Within PET-MAD-S 1.6 (machine-learned potential), Ta$_{3}$HfC$_{4}$ in P$\bar{4}$3m is found to have a bulk modulus of 205 GPa.

GaAl$_{3}$As$_{2}$Sb$_{2}$ in P3m1 was studied in PET-MAD-S 1.6 (machine-learned potential), where its bulk modulus equals 59 GPa.

Within PBE+U, W$_{2}$MoO$_{9}$ in Cmmm is found to have a bulk modulus of 170 GPa.

SnSi$_{2}$Ge$_{3}$ in I$\bar{4}$m2 was studied in PET-OMAD-S (machine-learned potential), where its bulk modulus equals 64 GPa.

Within PBE, BaSr3 in Fm-3m is found to have a bulk modulus of 11 GPa.

Within PBEsol, In$_{3}$AlSc$_{2}$N$_{6}$ in Cm is found to have a bulk modulus of 149 GPa.

Mn$_{2}$CaPAs in P3m1 was studied in MACE-MPA-0 (machine-learned potential), where its bulk modulus equals 62 GPa.

Ag4Zn2Si2S5O3 in P1 was studied in MACE-MPA-0+D3(BJ) (machine-learned potential), where its bulk modulus equals 56 GPa.

Within rVV10, Ge$_{4}$STe$_{2}$Se in Pm is found to have a bulk modulus of 27 GPa.

ordered Hf$_{0.8}$Zr$_{0.2}$S$_{2}$ in C2/m was studied in PBE+D3(BJ), where its bulk modulus equals 40 GPa.

Within PET-MAD-S 1.6+D3(BJ) (machine-learned potential), Sb$_{4}$SSe$_{2}$Te$_{3}$ in Cm is found to have a bulk modulus of 28 GPa.

Within EAM (force field), Ag$_{5}$Mg$_{3}$ in C222 (remark: doubtful: it relaxed to a cell whose proportions differ from the given one's by over 8%) is found to have a bulk modulus of 74 GPa.